{"formula": "titanium(IV) oxide (TiO₂)", "sg": "Fm3̄m", "case": "with the lattice vectors of ZrO₂", "xc": "DFT (r2SCAN)", "electron effective mass m* [m_0]": 1.09, "lab value": "unstrained TiO2 (anatase, I41/amd): electron mass 1 m_e (single crystal)"}
{"formula": "ordered In₀.₇₅Al₀.₂₅N", "sg": "C2/m", "xc": "DFT-PBEsol", "electron effective mass m* [m_0]": 0.12}
{"formula": "Ca₃GeSe₄", "sg": "Pm3̄m", "xc": "DFT-PBE", "electron effective mass m* [m_0]": 0.12}
{"formula": "Al₃PAs₂", "sg": "P3m1", "case": "biaxially strained by +1.5% in the (112̄0) plane", "xc": "DFT-PBE", "remark": "doubtful", "electron effective mass m* [m_0]": 0.34}
{"formula": "ZnCdSn2O6", "sg": "R3", "xc": "DFT-PBEsol", "electron effective mass m* [m_0]": 0.15}
{"formula": "CaF2", "sg": "Fm-3m", "case": "+1% biaxial strain in the (111) plane, other dimensions held", "xc": "DFT (LDA)", "electron effective mass m* [m_0]": 0.55}
{"formula": "GaAl₃P₃As", "sg": "Cm", "case": "biaxially strained by +2% in the (001) plane", "xc": "PBEsol+D3(BJ)", "electron effective mass m* [m_0]": 0.39}
{"formula": "PbSi₅N₈", "sg": "R3̄m", "xc": "mBJ", "electron effective mass m* [m_0]": 0.33}
{"formula": "Ge₆SSe₂Te₃", "sg": "C2/m", "xc": "DFT-PBEsol", "remark": "doubtful: the gap is so narrow that the bands may be inverted", "electron effective mass m* [m_0]": 0.10}
{"formula": "HfTiZr2O8", "sg": "I-42m", "case": "-0.75% uniaxial strain along [001]", "xc": "DFT (r2SCAN)", "electron effective mass m* [m_0]": 2.92}
{"formula": "SnGeO4", "sg": "I-4", "case": "on the lattice of SnSiO4", "xc": "DFT-PBE", "electron effective mass m* [m_0]": 0.51}
{"formula": "BiAlS₃", "sg": "P2₁/m", "xc": "DFT-PBEsol", "electron effective mass m* [m_0]": 0.41}
{"formula": "K₂NaScF₆", "sg": "P4/mmm", "case": "biaxially strained by +0.8% in the (110) plane", "xc": "DFT (LDA)", "remark": "doubtful", "electron effective mass m* [m_0]": 4.28}
{"formula": "lead(II) zirconate (PbZrO₃)", "sg": "Amm2", "case": "(010) biaxial strain, ε_∥ = +1.6%, ε_⊥ = 0", "xc": "DFT-PBEsol", "electron effective mass m* [m_0]": 0.36}
{"formula": "SrAl₂ZrO₆", "sg": "P4/mmm", "xc": "DFT-PBEsol", "electron effective mass m* [m_0]": 0.59}
{"formula": "HfTi3O8", "sg": "Cmmm", "case": "+3% biaxial strain in the (100) plane", "xc": "optB88-vdW", "remark": "doubtful", "electron effective mass m* [m_0]": 1.13}